{"compound": "hexagonal RhY₂Si₃", "space_group": "P6₃/mmc, hexagonal", "method": "r2SCAN", "resistivity temperature coefficient α at room temperature [% per K]": 0.38, "electrical resistivity at 77 K [micro-ohm cm]": 4.4, "resistivity of a 8 nm nanowire along the most favorable of the three axes at room temperature [micro-ohm cm]": 65, "current-weighted electron mean free path at room temperature [nm]": 11, "Drude momentum relaxation time at room temperature [fs]": 17, "electronic thermal conductivity from the Wiedemann–Franz law at room temperature [W/mK]": 21}
{"compound": "C15 Ir₂Lu", "method": "r2SCAN", "resistivity temperature coefficient α at room temperature [% per K]": 0.35, "electrical resistivity at 77 K [micro-ohm cm]": 15, "resistivity of a 8 nm nanowire along the most favorable of the three axes at room temperature [micro-ohm cm]": 110, "current-weighted electron mean free path at room temperature [nm]": 3.2, "Drude momentum relaxation time at room temperature [fs]": 8.6, "electronic thermal conductivity from the Wiedemann–Franz law at room temperature [W/mK]": 9.7}
{"compound": "hexagonal Nb₅Ge₃B", "space_group": "P6₃/mcm, hexagonal", "method": "r2SCAN", "resistivity temperature coefficient α at room temperature [% per K]": 0.39, "electrical resistivity at 77 K [micro-ohm cm]": 5.6, "resistivity of a 8 nm nanowire along the most favorable of the three axes at room temperature [micro-ohm cm]": 53, "current-weighted electron mean free path at room temperature [nm]": 3.9, "Drude momentum relaxation time at room temperature [fs]": 8.5, "electronic thermal conductivity from the Wiedemann–Franz law at room temperature [W/mK]": 16}
{"compound": "cubic iron monosilicide", "space_group": "Pm-3m, cubic", "method": "r2SCAN", "resistivity temperature coefficient α at room temperature [% per K]": 0.38, "electrical resistivity at 77 K [micro-ohm cm]": 1.9, "resistivity of a 8 nm nanowire along the most favorable of the three axes at room temperature [micro-ohm cm]": 86, "current-weighted electron mean free path at room temperature [nm]": 69, "Drude momentum relaxation time at room temperature [fs]": 79, "electronic thermal conductivity from the Wiedemann–Franz law at room temperature [W/mK]": 59}